Crystal; Space group; Case; Functional; Result; measured
HfNTa; P4/nmm, no. 129; -; GGA-PBEsol; formation energy -1.22 eV per atom; -
rock-salt CaS; Fm-3m; (100) surface; r²SCAN; surface energy 0.51 J/m²; -
BeCa2N2; I4/mmm, no. 139; -; r²SCAN; formation energy -1.15 eV per atom; -
Ru; -; -; isotropic Eliashberg theory in r²SCAN; superconducting temperature by isotropic Eliashberg theory 1.4 K; superconducting temperature = 0.49 K (zero field)
CdCs2GeTe4; I-42m, no. 121; -; HSE; calculated least direct gap 1.87 eV; -
CsO8Pt4; C2/m, no. 12; -; HSE; calculated band gap 2.04 eV; -
Ca3Mn2O12Si3; I41/a, no. 88; -; harmonic phonons (r²SCAN+U, with PBEsol+U's Born charges); "lowest optical phonon at Γ (negative if imaginary) by r2SCAN+U 78 cm⁻¹; mean phonon frequency by r2SCAN+U 439 cm⁻¹; zero-point energy by r2SCAN+U 81.7 meV per atom; top of the phonon spectrum by r2SCAN+U 997 cm⁻¹; root-mean-square displacement of O along one axis at 0 K by r2SCAN+U 0.0537 Å; mean force constant of O by r2SCAN+U 272 N/m"; -
(0001)-oriented Al2Mg2SSe4 surface; P-3m1, no. 164; -; r²SCAN+rVV10; ionization potential 5.21 eV; -